Compound	Space group	Theory	Shear modulus [GPa]	Young's modulus [GPa]
CaCsP₃O₉	#62	r2SCAN+rVV10	21	52